At the HSE06 on r²SCAN geometries level, heavily rhenium-doped β-Ga2O3 (C2/m) with dopants occupying 8.33% of the gallium sites (3.2×10²¹ atoms/cm³) (periodic array of neutral dopants, site beside 6 O, at the undoped r2SCAN lattice, no spin-orbit coupling) (remark: not checked against measurements) shows a calculated mean energy of the minority-spin Re d level in the gap (above the valence band edge) of 4.04 eV, a calculated bottom of the minority-spin Re d level in the gap (above the valence band edge) of 3.84 eV, a calculated top of the minority-spin Re d level in the gap (above the valence band edge) of 4.11 eV, a filling of the minority-spin Re d level in the gap of 100 % and a share on Re of the minority-spin Re d level in the gap of 83 %.